Computed values

r²SCAN+rVV10 gives a free-standing (011) film of 6 cation layers cut from polar orthorhombic (Pca21) ZrO2 (polar axis c, with 3 H2O taken up on each face and 1 × (H⁺ taken off on the positive face and H⁺ added on the negative face) per 38 Å² cell) (remark: not checked against measurements; rough, as the bare film leaves this phase) a reaction energy ΔE$_{rxn}$ for H$_2$O uptake (per cell, bare-film reference, negative if downhill) of -7.479 eV. one-shot HSE06 on r²SCAN+rVV10 orbitals and geometries gives a free-standing (001) film of 12 cation layers cut from polar orthorhombic (Pca21) HfO2 (polar axis c, 1×2 cell, with 1 × (O²⁻ added on the positive face and O²⁻ taken off on the negative face) per 52 Å² cell) (remark: not checked against measurements; rough, as the bare film leaves this phase) a per-pair energy of adding charges to the surfaces of the bare film (negative means energetically favourable) of 2.677 eV.